Task: estimate the MACE-MPA-0 (machine-learned potential) result for PtRuCaSi₂ in I4̄m2, tetragonal.
Answer: ΔEf -0.89 eV per atom

Q: What does SOGGA11 give for AuCuCs₂Cl₆ in I4/mmm, tetragonal?
A: The ΔEf is -1.05 eV per atom.

Task: estimate the PET-OMat-S (machine-learned potential) result for Ga₇Hg in Fm3̄m, cubic.
Answer: ΔEf 0.06 eV per atom

Task: estimate the DFT-r2SCAN result for Hg₃SnMg₂Se₃Te₃ in Cm, monoclinic.
Answer: ΔEf -0.56 eV per atom

Q: What does BEEF-vdW give for Pt2SiGe2 in Cm?
A: The ΔEf is -0.21 eV per atom.

Task: estimate the DFT-PBEsol result for AlGaB₂N₄ in Amm2, orthorhombic.
Answer: ΔEf -0.89 eV per atom

Q: What does MACE-MPA-0 (machine-learned potential) give for CuSr₂Si in R3m, rhombohedral?
A: The ΔEf is -0.32 eV per atom.

Task: estimate the DFT-r2SCAN result for CdK₂Rb₂Sb₂ in R3̄m, rhombohedral.
Answer: ΔEf -0.55 eV per atom

Q: What does DFT-PBEsol give for beta-ditantalum hydride in C222, orthorhombic?
A: The ΔEf is -0.20 eV per atom.
In the lab, Ta2H (phase not stated) shows a formation enthalpy of -32.6 kJ/mol, or -0.113 eV/atom (single crystal, 298 K).

Task: estimate the DFT-HSE06 result for Al5Ga in C2.
Answer: ΔEf 0.19 eV per atom

Q: What does DFT-HSE06 give for ordered Ga₀.₂₅In₀.₇₅As in P3̄m1, trigonal?
A: The ΔEf is -0.03 eV per atom.

Task: estimate the PET-OMat-S (machine-learned potential) result for Bi₂HgInAs₂ in Pm, monoclinic.
Answer: ΔEf 0.06 eV per atom

Q: What does DFT (LDA) give for AgAuCa in Imma, orthorhombic (remark: doubtful: it includes the strain energy of another functional's geometry)?
A: The ΔEf is -0.46 eV per atom.

Q: What does DFT-PBEsol give for Ta₄CN₃ in Cmm2, orthorhombic?
A: The ΔEf is -1.10 eV per atom.

Task: estimate the WC result for GaAuCa₂ in Fm3̄m, cubic.
Answer: ΔEf -0.61 eV per atom

Q: What does DFT-PBEsol give for TlVF₃ in Pm3̄m, cubic?
A: The ΔEf is -2.14 eV per atom.

Q: What does PET-MAD-S 1.6 (machine-learned potential) give for HfNbSn in I4/mmm?
A: The ΔEf is -0.36 eV per atom.

Q: What does DFT-PBEsol give for ordered Na₀.₅K₀.₅Br in Fm3̄m, cubic?
A: The ΔEf is -1.66 eV per atom.

Task: estimate the MS1 result for MgBa₂S₂Br₂ in I4/mmm, tetragonal.
Answer: ΔEf -2.14 eV per atom

Task: estimate the GAM result for AuRb₂Cl in R3̄m, rhombohedral.
Answer: ΔEf -1.15 eV per atom

Task: estimate the DFT-HSE06 result for TlNiCoMn in F4̄3m, cubic.
Answer: ΔEf -0.04 eV per atom

Q: What does DFT-r2SCAN give for Au2In2Te3Se in P1?
A: The ΔEf is -0.30 eV per atom.

Task: estimate the PET-MAD-S 1.6 (machine-learned potential) result for Cd₃Be₃SeTe₅ in P3m1, trigonal.
Answer: ΔEf -0.45 eV per atom

Q: What does DFT-HSE06 give for CuPtLa₂ in Amm2, orthorhombic?
A: The ΔEf is -0.74 eV per atom.